Crystal  Space group  Functional  G [GPa]  Young's modulus E [GPa]  observed
orthorhombic ScInS3  Fddd, #70  r2SCAN  32  80  -
monoclinic NaLiGa2Si4O12  C2, #5  r2SCAN  72  182  -
triclinic Ta6S  P-1, #2  r2SCAN  80  212  -
rhombohedral Ac4Ir2Cl  R-3m, #166  r2SCAN+D4  16  43  -
cubic Sc3Ge  Pm-3m, #221  r2SCAN  49  119  -
NaCrGe2O6  C2/c  r2SCAN+U  56  141  -
pseudobrookite-type Al2TiO5  -  r2SCAN+U  105  268  Young's modulus = 13 GPa
trigonal EuIr2P2  P3221, #154  r2SCAN  55  146  -
cubic Na6OTe2  Fm-3m, #225  r2SCAN  12  30  -
MgCdSi2P4  I-4  r2SCAN+rVV10  40  103  -
tetragonal Hf2CoAl8  P4/mmm, #123  r2SCAN  81  199  -
monoclinic Ca3Be2Ge4  C2/m, #12  r2SCAN  52  123  -